Calculated properties

c-AsB, C interstitial
functional: DFT-HSE06
nearest-neighbour distance dNN of C (neighbour: B), charge +1: 1.42 Å
nearest-neighbour distance dNN of C (neighbour: B), charge 0: 1.52 Å